compound & system & theory & remark & isotropic part of the ⁷⁵As hyperfine interaction [MHz] & ⁷⁵As anisotropic HFCC (A∥ − A$_{iso}$)/2 [MHz] \\
\hline
ZB GaAs & S on the As site complexed with Ga on the As site (S$_\text{As}$–Ga$_\text{As}$), charge +1, spin 1, about Cs symmetry, nucleus: As with 4 Ga at 2.45 to 2.49 Å, 3.94 Å from the atom with the most spin, mean of 2 alike & DD-PBE0 on HSE06 geometries & the ground state is unsure; the isotropic part lacks core polarization & 17.8 & 11.9 \\